crystal & case & method & remark & ²H quadrupole coupling constant C_Q [MHz] & asymmetry parameter η of the electric field gradient tensor \\
\hline
amorphous In-Zn oxide (In:Zn = 5:1) & H atom (of a hydroxyl; nearest O at 1.020 and 1.59 Å; its O has In at 2.26 Å (which has 5 O), In at 2.26 Å (6 O), In at 2.30 Å (5 O)) at interstitial H (charge +1; as a hydroxyl; nearest metals In at 2.6 Å, In at 2.6 Å, In at 2.6 Å, In at 2.8 Å and Zn at 2.8 Å) & r²SCAN & such values missed their lab check, which had only other elements; a learned potential made the glass; includes a lasting rearrangement of the glass & 0.149 & 0.06 \\
non-crystalline Ga-Zn oxide of metal composition Ga:Zn = 2:1 & H atom (neighbours Ga at 1.56 Å (which has 3 O); nearest O at 2.66 and 2.70 Å) at an O vacancy holding one H (charge +1; as H on metal; the missing O was bonded to 3 Ga; nearest metals Ga at 1.6 Å, Ga at 2.7 Å, Ga at 3.2 Å, Ga at 3.4 Å and Zn at 3.4 Å) & HSE06 on r2SCAN geometries & such values missed their lab check, which had only other elements; a learned potential made the glass & 0.073 & 0.09 \\